Simulation summary

Crystal & Space group & Theory & Average electron effective mass [mₑ] \\
\hline
Ba3Sr3Sb2N2 & P63/mmc & r2SCAN+rVV10 & 0.52 \\
Rb$_{2}$Ag$_{2}$MgBr$_{6}$ & C2/m & r2SCAN+rVV10 & 0.36 \\